## Mg2SnSiN4 (1 0 0) surface in I-4, thickness t = 4.7 Å
GGA-PBEsol results
electron affinity (EA): 3.6 eV

## NbMo3S8 in Pmm2, P replacing S (site 3 of 4), doped with 12.5% phosphorus
optB88-vdW results
remark: doubtful
electronic density of states near the Fermi level (within about 0.4 eV): 0.399 states/eV per atom

## RbAuI3 in C2/m
PW91 results
remark: doubtful: it includes the strain energy of another functional's geometry
formation energy per atom: -0.8 eV per atom

## Ca2Pb3Sn2Sb in P-4m2
PET-OMat-S (machine-learned potential) results
G_H: 13.12 GPa
E_Hill: 35.35 GPa
c11: 52.14 GPa
c12: 33.62 GPa
c13: 32.15 GPa
c33: 47.22 GPa

## VCrO2Cl2 in Pmm2, two-dimensional crystal, layer count 1
LDA+U results
net magnetization: 0.8 Bohr magnetons per atom

## α-PtO2 in P6_3mc, two-dimensional crystal, 5L
LDA results
remark: doubtful
ionization potential: 7.1 eV

## ZrTe in P-6m2
GGA-PBEsol results
average band velocity magnitude at E_F: 2.610 10⁵ m/s

## InGaAl2O6 in R3
GGA-PBEsol results
bulk modulus K: 211 GPa

## AuInO2 in R-3m
r²SCAN results
formation energy per atom: -1.2 eV per atom

## defect chalcopyrite CdIn2Te4 in I-4
r²SCAN results
calculated band gap: 1.2 eV
measured: band gap = 1.15 eV (293 K, indirect, unpolarized, optical absorption)

## YRu2P2 (1 0 0) surface in I4/mmm, thickness t = 6.0 Å
GGA-PBEsol results
surface energy: 2.2 J/m^2

## Li2ZrWO6 in R3, N replacing O (site 1 of 2), doped with 16.7% nitrogen
GGA-PBE results
calculated max. energy gap near E_F: 1.812 eV
calculated gap between the highest occupied and lowest unoccupied levels: 0.000 eV

## ZrTiN2 in R-3m, (11-20) surface, 4.7 Å film
GGA-PBE results
average nearest-neighbor distance: 2.121 Å
extent of the slab's atomic coordinates along the surface normal: 3.046 Å
min. internuclear distance: 2.039 Å

## SnGe3 (11-20) surface in R3m, 4.2-Å-thick slab passivated with hydrogen
SevenNet-0 (machine-learned potential) results
surface energy γ relative to the bulk crystal and gas-phase H2: 0.099 J/m^2

## NaI, thin film exposing the (110) face, thickness ≈ 11 Å, Li substituted for the outermost Na
HSE06@PBE results
electron affinity (EA): 2.4 eV

## InGaAsSb (1 0 0) surface in Pmm2, thickness t = 19.7 Å
HSEsol results
calculated lowest direct band-gap energy E_dir: 0.726 eV

## Ga4Al2P3Sb3 in P-4m2, neutral missing P atom (next to 2 Al and 2 Ga), simulation box of 24 atoms
GGA-PBE results
mean radial displacement of the defect's first coordination shell (positive outward): -0.061 Å
greatest distance moved by any host atom: 1.131 Å

## CdP2 in Pna21, neutral P vacancy (site 1 of 2), 24-atom cell
r²SCAN results
cell spin magnetic moment: 0.999 μ_B
maximum atom-resolved spin moment: 0.217 μ_B

## GaAl2PAs2 in Imm2, (010) surface, 12.0 Å film
SCAN results
electron affinity (EA): 4.1 eV

## InGa2P2As in Imm2
GFN1-xTB (tight binding) results
bulk modulus K: 68 GPa

## BiSbTe2Se in R3m, two-dimensional crystal, 2L
r2SCAN+D3(BJ) results
calculated band gap: 0.6 eV

## Fe2SbAsS2 in P-1, (010) surface, 5.4 Å film
GGA-PBEsol results
remark: doubtful
average nearest-neighbor distance: 2.247 Å
extent of the slab's atomic coordinates along the surface normal: 4.016 Å
min. internuclear distance: 2.134 Å

## SiO2, thin film exposing the (10-10) face, thickness ≈ 7 Å, Se substituted for the outermost O
GGA-PBEsol results
electron affinity (EA): 4.7 eV

## MgCdZn2O4 (0 1 0) surface in Amm2, thickness t = 3.9 Å
WC results
remark: doubtful: it includes the strain energy of another functional's geometry
surface energy: 2.8 J/m^2